Computed values

ZnInGaO4 (IGZO) (R3m, rhombohedral), Pb-for-Zn substitution, ordered host, 1×10²⁰ defects per cm³ in charge state +2, excluding free-carrier scattering by PBEsol (partly with r²SCAN force constants) + T-matrix and Boltzmann transport (remark: the same calculation in r2SCAN missed its lab check on dopants that give free carriers; the defect's scattering is probably a little low; the real, disordered material conducts heat much less well) -> mean inverse phonon lifetime at 0.5 THz from defect-induced force-constant changes alone 0.023 ns⁻¹, mean inverse phonon lifetime at 1 THz from defect-induced force-constant changes alone 0.36 ns⁻¹, mean inverse phonon lifetime at 1.5 THz from defect-induced force-constant changes alone 2.6 ns⁻¹, mean inverse phonon lifetime at 2 THz from defect-induced force-constant changes alone 8.8 ns⁻¹, mean inverse phonon lifetime at 3 THz from defect-induced force-constant changes alone 49 ns⁻¹, mean inverse phonon lifetime at 4 THz from defect-induced force-constant changes alone 35 ns⁻¹
diamond-cubic Ge (Fd-3m), Mn on Ge's site, at the measured lattice, charge -1, spin 2, about Cs symmetry, nucleus: Ge with 4 Ge at 2.43 to 2.45 Å, 4.04 Å from the atom with the most spin by DD-PBE0 on HSE06 geometries -> integrated spin magnetization in the atom's Voronoi volume 0.008 electrons
ZnTe (F-43m) with Na replacing 3.12% of the Zn atoms (5.6×10²⁰ cm⁻³), neutral dopants in a periodic supercell, lattice constants fixed at the undoped r2SCAN+rVV10 values, without SOC by LAK on r²SCAN geometries (remark: the same calculation in HSE06 missed its lab check) -> computed bandgap shift of the undoped host with the same number of holes and a uniform compensating background 0.003 eV, absorption-edge upshift ΔE (undoped host + jellium, same hole concentration p) 0.293 eV, m*_opt (undoped host + jellium, same hole concentration) 0.530 mₑ, unscreened Drude plasma frequency of the pure host with equivalent jellium-compensated hole doping 1.20 eV
ordered Hf0.5Zr0.5O2 (Cmmm, orthorhombic), W-for-Zr substitution by r²SCAN -> nearest-neighbour distance dNN of W (neighbour: O), charge -3 2.05 Å, distance of the W atom from the lattice site, charge -3 0.25 Å
a shorted capacitor of polar (Pca21) ZrO2 (111) between Ru(0001) electrodes, 6 cation planes thick, hcp Ru strained to fit the film, abrupt single-domain model, polarization counted from cubic fluorite, with 1/2 O removed and 1/2 F added for each outermost cation at its top interface, polarized toward the top interface by RPBE on r²SCAN+rVV10 geometries (remark: not checked against measurements) -> E⊥ in the film (normal to the film plane, negative if opposing P) 0.9 MV/cm
Si2H6* dissociation to 2 SiH3* on Mo(110) pre-covered with 8.9 Cl atoms/nm², periodic surface cell of 1.12 square nanometres by harmonic transition-state theory on RPBE//rev-vdW-DF2 (remark: the layer rearranges into a higher form than its reference, and a lower one may exist; any barrier to entering the layer is left out; only an estimate, as no saddle converged) -> log10 of the reactive sticking probability at 300 °C, assuming no blocking by the layer -28.8
amorphous SiO2 with 4.1 OH/nm², band of the antisymmetric deformation of CH3 bonded to O (6 modes per cell) at the reacting site before the step O-H* + O-Hf(OMe)3* → (O)2Hf(OMe)2* + MeOH (earlier: Hf(OMe)4 monomer binds at O-H and loses OMe as MeOH), slab model with a cell area of 1.5 nm² by r²SCAN+rVV10 (remark: such values missed their lab check in r2SCAN+rVV10; one small patch, and a learned potential made the glass) -> lowest harmonic frequency in the band 1484 cm^-1, upper end of the band's harmonic frequency range 1494 cm^-1
In-Ga-O in the amorphous phase (In:Ga at. ratio 1:5), O atom (neighbours Ga at 1.84 Å (which has 4 O), Ga at 1.85 Å (4 O), Ga at 1.97 Å (5 O); 2.57 Å from the defect) at an O vacancy holding one H (charge +1; as H on metal; the missing O was bonded to 3 Ga; nearest metals Ga at 2.0 Å, Ga at 2.1 Å, Ga at 2.2 Å, In at 3.5 Å and In at 3.7 Å) by HSE06 on r²SCAN geometries (remark: such values missed their lab check; a learned potential made the glass) -> ¹⁷O C_Q 6.26 MHz, asymmetry parameter η of the electric field gradient tensor 0.77